Calculated properties

1. Bi3SbSe2Te4 in R3m, rhombohedral: HSE06+D3(BJ) calculated smallest direct gap 0.645 eV
2. ZnInGaZrN4 in Pm: HISS+SOC calculated smallest direct gap 2.324 eV